NbHTeSe in No. 160
functional: r2SCAN+rVV10
average electron effective mass: 0.55 m0

SnTe in Pnma
functional: r2SCAN+rVV10
rigidity modulus: 15.6 GPa
modulus of elasticity: 38.9 GPa
Poisson's ratio σ: 0.25
density: 6.35 g cm⁻³
K: 24.5 GPa
elastic anisotropy index Aᵁ: 2.5
measured: SnTe (Fm-3m): shear modulus = 19.7 GPa (ultrasonic pulse echo), Young's modulus = 51.2 GPa (ultrasonic pulse echo), Poisson's ratio = 0.3 (ultrasonic pulse echo), density = 6.452 g/cm³ (300 K); SnTe (rock-salt, Fm-3m): bulk modulus = 42 GPa

PaNbMoO<sub>6</sub> in No. 163
functional: r2SCAN+U
hole effective mass in the ab plane: 2.3 m0
hole effective mass along the c axis: 2.1 m0

Ti<sub>12</sub>In<sub>3</sub>Sb in No. 47
functional: r2SCAN meta-GGA
DOS(E<sub>F</sub>) (with SOC): 0.96 per eV per atom